Computed values

Be<sub>2</sub>Cl<sub>3</sub>I (Cm, #8), neutral iodine-on-chlorine antisite defect (I<sub>Cl</sub>) (site 2 of 3), 36-site supercell, all Δμ = 0 relative to the elemental phases | PET-OMat-S+D3(BJ) (machine-learned potential) | E<sub>form</sub> 1.36 eV
In4GaAl2As7 (P1), neutral Al vacancy (site 1 of 2), 28-atom cell, from the pure elements | LDA (remark: doubtful: it includes the strain energy of another functional's geometry) | E<sub>form</sub> 3.81 eV